## ruthenium monoaluminide (RuAl) [Pm-3m, #221], (N_i + Va_Ru) complex
PBEsol results
remark: not checked against measurements
formation energy above that of the most favorable N site, at the Ru-rich extreme where the formation energy of a native defect falls to zero: 1.90 eV
formation energy above that of the most favorable N site, at the Al-rich extreme where the formation energy of a native defect falls to zero: 0.76 eV
E_f − E_f,min for N sites at mid-range chemical potentials: 1.33 eV

## Al3Cu2 [P-3m1, #164], (N_i + Va_Al) complex, vacancy on the 2d Al site, in a hole beside the vacant site
r2SCAN results
remark: not checked against measurements; a lower pair with a displaced host atom isn't counted; only metastable, as the same atoms are lower as a pair
formation energy above that of the most favorable N site, at the Cu-rich extreme where the formation energy of a native defect falls to zero: 1.22 eV
formation energy above that of the most favorable N site, at the Al-rich extreme where the formation energy of a native defect falls to zero: 1.94 eV
E_f − E_f,min for N sites at mid-range chemical potentials: 1.54 eV

## zirconium disilicide (ZrSi2) [Cmcm, #63], N_i defect
r2SCAN results
remark: not checked against measurements
formation energy above that of the most favorable N site, at the Zr-rich extreme where the formation energy of a native defect falls to zero: 0.84 eV
formation energy above that of the most favorable N site, at the Si-rich extreme where the formation energy of a native defect falls to zero: 1.43 eV
E_f − E_f,min for N sites at mid-range chemical potentials: 0.06 eV

## Al3Zr [I4/mmm], interstitial N next to a vacancy of Zr, D023 structure
PBEsol results
remark: not checked against measurements
formation energy above that of the most favorable N site, at the Al-rich extreme where the formation energy of a native defect falls to zero: 0.00 eV
formation energy above that of the most favorable N site, at the Zr-rich extreme where the formation energy of a native defect falls to zero: 2.02 eV
E_f − E_f,min for N sites at mid-range chemical potentials: 0.72 eV